Mn2AgAl [P4/mmm], spins alternating (001) planes by r2SCAN → D(E) averaged from about 0.4 eV below to about 0.4 eV above EF 0.521 states/eV per atom, maximum local spin moment 3.289 Bohr magnetons
In2GaP2Bi [P3m1], -0.5% biaxial strain in the (0001) plane by r2SCAN → D(E) averaged from about 0.2 eV below to about 0.2 eV above EF 0.023 states/eV per atom
Zn3SeTe2 [P3m1] by Stillinger-Weber (force field) → wavenumber of the lowest-lying optical phonon at the Brillouin zone centre (negative if imaginary) 54.85 cm^-1
rock-salt GeC [Fm-3m] by PBE → second-order elastic constant C44 126.9 GPa, Poisson's ratio (Hill) 0.232, speed of sound (longitudinal, polycrystalline) 6.772 km/s, vt (polycrystal) 4.003 km/s, Debye temperature ΘD from the average sound velocity 601.1 K
yttrium orthoaluminate [Pnma] by optB88-vdW → relative energy vs. the Pm-3m polymorph -127.7 meV per atom
CoAuSb4 [C2/m] by MACE-MPA-0 (machine-learned potential) (remark: doubtful: it includes the strain energy of another functional's geometry) → enthalpy of formation 0.11 eV per atom
Pd3AgCu2Sn2 [Pm] by PBE → volume per atom 16.4 Å³/atom
Al4P3As [Cm], +3.6% biaxial strain in the (001) plane, other dimensions held by PBE0@PBE → calculated VBM–CBM gap 2.76 eV